{"formula": "Zr2TiN", "sg": "P63/mmc", "case": "(11-20) face, film thickness 4.8 Å", "xc": "DFT (r2SCAN)", "mean distance to the nearest neighbour [Å]": 2.287, "distance between the film's outermost nuclei [Å]": 3.144, "shortest distance between two atoms [Å]": 2.087}
{"formula": "Cu5Al11", "sg": "P4mm", "case": "Al-site Cd (Cd(Al)) (site 7 of 7), with 4.55% cadmium", "xc": "DFT (r2SCAN)", "density of states within about 0.4 eV of the Fermi level [states/eV per atom]": 0.327}
{"formula": "orthorhombic perovskite ScCrO3", "case": "neutral O vacancy (V(O)) (site 2 of 2), supercell of 40 atoms", "xc": "hybrid DFT (HSE06)", "remark": "not the ground state", "calculated widest gap near the Fermi level [eV]": 1.384, "calculated gap between filled and empty levels [eV]": 1.384, "net spin moment of the cell [μB]": 24, "largest spin moment on one atom [μB]": 2.637}
{"formula": "MgInSnBi", "sg": "P4mm", "case": "(1 1 0) face, film thickness 9.7 Å", "xc": "DFT (r2SCAN)", "remark": "doubtful: the cells may differ in a second way, such as a distortion that only some of them made, so their differences needn't come from the stated change", "work function [eV]": 4.1}
{"formula": "CaSO4", "sg": "P6422", "xc": "B1WC", "calculated widest gap near the Fermi level [eV]": 7.538, "calculated gap between filled and empty levels [eV]": 7.538}
{"formula": "ordered HfTa0.5Nb1.5C3", "sg": "P-3m1", "case": "neutral C vacancy (V(C)) (next to 3 Hf and 3 Nb), supercell of 48 atoms", "xc": "vdW-DF3-opt2", "density of states within about 0.4 eV of the Fermi level [states/eV per atom]": 0.325}
{"formula": "Ni2Si", "case": "(100) film, about 8 Å thick, with Pt for the outermost Ni", "xc": "DFT (LDA)", "work function [eV]": 5.3}
{"formula": "Ba4SrAu2O8", "sg": "I4/mmm", "case": "neutral Sr interstitial, 30-atom cell", "xc": "r2SCAN+D4", "calculated widest gap near the Fermi level [eV]": 0.942, "calculated gap between filled and empty levels [eV]": 0.000}
{"formula": "CaZr2TeO8", "sg": "Cmmm", "case": "O-site P (P(O)) (next to 1 Ca, 1 O and 2 Zr), with 6.25% phosphorus", "xc": "hybrid DFT (HSE06)", "calculated widest gap near the Fermi level [eV]": 1.456, "calculated gap between filled and empty levels [eV]": 1.456, "net spin moment of the cell [μB]": 1, "largest spin moment on one atom [μB]": 0.592}
{"formula": "ordered NbSnTe2.5S0.5Se", "sg": "Cm", "xc": "rVV10", "remark": "doubtful: the cell and its end members may not have kept one structure", "energy of mixing from NbSnS3Se and NbSnTe3Se in the Pm structure [meV/atom]": 10.30}
{"formula": "TaMn2B4", "sg": "Immm", "case": "B-site Ga (Ga(B)) (3-fold site), 1 of 20 replaced", "xc": "DFT-PBEsol", "density of states within about 0.4 eV of the Fermi level [states/eV per atom]": 0.392, "net spin moment of the cell [μB]": 18.61, "largest spin moment on one atom [μB]": 1.942}
{"formula": "NaPb26Se27", "sg": "Fm-3m", "xc": "DFT (r2SCAN)", "lattice constant a [Å]": 18.47}
{"formula": "NbCuAl2", "sg": "P4/mmm", "case": "neutral Cu vacancy (V(Cu)), supercell of 32 atoms", "xc": "DFT-PBEsol", "density of states within about 0.4 eV of the Fermi level [states/eV per atom]": 0.308}
{"formula": "CoPtSi", "sg": "F-43m", "xc": "HSEsol", "density of states within about 0.4 eV of the Fermi level [states/eV per atom]": 0.310}
{"formula": "Nb3Te4", "sg": "P63/m", "case": "Nb-site Cu (Cu(Nb)), 1 of 12 replaced", "xc": "rev-vdW-DF2", "remark": "doubtful: it includes the strain energy of another functional's geometry", "substitution energy [eV]": 1.2}
{"formula": "Ba2CN2Br2", "sg": "C2/m", "xc": "PET-OMat-S (machine-learned potential)", "bulk modulus [GPa]": 30}